r2SCAN meta-GGA predicts that Ta4Ir2N (space group Fd-3m) has a states at Fermi level with spin-orbit coupling of 0.82 per eV per atom and a cohesive energy with spin-orbit coupling of 7.61 eV/atom. r2SCAN meta-GGA gives HfFe4Zn (space group F-43m) a states at Fermi level with spin-orbit coupling of 1.23 per eV per atom and a cohesive energy with spin-orbit coupling of 4.38 eV/atom. r2SCAN meta-GGA predicts that NbMn2Pt9 (space group P4/mmm) has a states at Fermi level with spin-orbit coupling of 0.73 per eV per atom and a cohesive energy with spin-orbit coupling of 5.50 eV/atom. r2SCAN meta-GGA predicts that Sr2Pt4GaSi3 (space group P-4m2) has a states at Fermi level with spin-orbit coupling of 0.52 per eV per atom. r2SCAN meta-GGA predicts that Hf3V8W (space group P3m1) has a states at Fermi level with spin-orbit coupling of 1.39 per eV per atom and a cohesive energy with spin-orbit coupling of 5.22 eV/atom. r2SCAN meta-GGA predicts that Y3Mg3Au2Zn (space group P-62m) has a states at Fermi level with spin-orbit coupling of 0.63 per eV per atom. r2SCAN meta-GGA predicts that Sr3Ga2SbO9 (space group P-3m1) has a states at Fermi level with spin-orbit coupling of 0.22 per eV per atom. r2SCAN+rVV10 gives Sr2SnGeTe5 (space group Cmc2_1) a states at Fermi level with spin-orbit coupling of 0.11 per eV per atom.